r²SCAN+rVV10 predicts that a sheet of W2SnS5Te [Cm] (1 layer) (remark: doubtful) has an EA of 5.4 eV.

r²SCAN+rVV10 gives V2Cr2GaSe8 [Imm2] a maximum spin magnetic moment on a single atom of 2.986 μ_B.

DFT-HSE06 gives orthorhombic La3PAs2(010) [Immm] (12.1 Å thick film) (remark: doubtful: this k-mesh is coarse for a metal) an EA of 3.8 eV.

DFT-r2SCAN predicts that the (110) surface of Ni3ZnAl2 [P4/mmm] (6.1 Å film) has a work function Φ of 4.8 eV.

DFT-PBEsol predicts that Cu-site Au (Au_Cu) in monoclinic Cu2SnTe3 [Cm] (sublattice concentration 1/10) has a near-Fermi-level density of states (DOS, window half-width ≈ 0.4 eV) of 0.245 states/eV per atom.

DFT-HSE06 predicts that a neutral As-on-P antisite in La2Pd2PAsO2 [P4mm] (32-atom cell) has a near-Fermi-level density of states (DOS, window half-width ≈ 0.4 eV) of 0.302 states/eV per atom.

DFT-r2SCAN gives monoclinic In4P3As [Pm] a unit cell dimension a of 7.279 Å, a lattice constant b of 4.205 Å and a c-axis lattice parameter of 13.80 Å.

DFT-HSE06 gives monoclinic MgCd3SeSTe2 [Cm] (remark: doubtful: it includes the strain energy of another functional's geometry) a MgCd3S2Te2–MgCd3Se2Te2 mixing energy (Cm endmembers as reference) of 0.502 meV/atom.

PBEsol+DMFT predicts that orthorhombic Ca2TiNi3As4 [C222] has a largest local d moment surviving at long times in the paramagnet of 0.278 μ_B and a maximum instantaneous local moment of a d shell of 1.660 μ_B.

DFT-PBEsol gives YLu2AlLa12O4 [Pmm2] a near-Fermi-level density of states (DOS, window half-width ≈ 0.4 eV) of 0.943 states/eV per atom and an YLuLa6O2–LuAlLa6O2 mixing energy (Pmma endmembers as reference) of 9.112 meV/atom.

DFT-HSE06 gives orthorhombic Rb2CdO2(001) [Pbcn] (6.3 Å thick film) an EA of 0.9 eV.

DFT-HSE06 gives MgZn3S2Se2 [Pm] a formation energy per atom of -1.0 eV per atom.